HfTaSe₂Te₂, ultrathin sheet, uniaxial Δa/a0 = +1%, with a the shortest lattice vector; SevenNet-0 (machine-learned potential); E_strained − E_unstrained: 0.355 meV/atom; 2D uniaxial stress σ (positive in tension): 0.284 N/m
Al₂AsSb (P4̄m2), uniaxial [110] strain of -2%; GW (G0W0@PBE); computed direct band gap: 1.158 eV